Simulation summary

amorphous H$_{12}$Si$_{108}$ (a-Si:H, 10 at.% H), reaction Si-Si + CH3OH → Si-OCH3 + H-Si of one molecule with one Si-Si bond, at one 2.43 Å bond picked for a low product, with the attacked Si bonded to 4 Si, and the leaving Si to 4 Si at angles of 62°, 91° and 119° to the bond | PBE0-D3(BJ) on r2SCAN+rVV10 geometries (remark: a learned potential made the glass) | calculated electronic gap of the cell at k = 0 before the gas molecule enters 2.23 eV | calculated zone-centre energy gap of the cell before the neighbouring molecule reacts 2.12 eV | calculated HOMO–LUMO gap of the product cell at Γ 2.26 eV
HfAl$_2$O$_5$ in the amorphous state, reaction Hf-O + HCl → Hf-Cl + H-O of one molecule with one Hf-O bond, at one 3.89 Å bond picked for a low transition state and for a low product, with the attacked Hf bonded to 6 O, and the leaving O to 1 Al and 2 Hf at angles of 64°, 67° and 134° to the bond | PBE0-D3(BJ) on r2SCAN+rVV10 geometries (remark: a learned potential made the glass) | calculated electronic gap of the cell at k = 0 before the gas molecule enters 6.34 eV